Task: estimate the GW (G₀W₀@PBEsol) result for the (100) surface of CsHgBrI2 [P21/m] (7.8 Å film).
Answer: calculated VBM–CBM gap 4.98 eV

Task: estimate the PBEsol+DMFT result for MnFe<sub>3</sub>Co<sub>2</sub> [No. 65].
Answer: largest paramagnetic-state d-shell local moment at long times 3.146 Bohr magnetons and largest equal-time local magnetic moment of any d shell 3.410 Bohr magnetons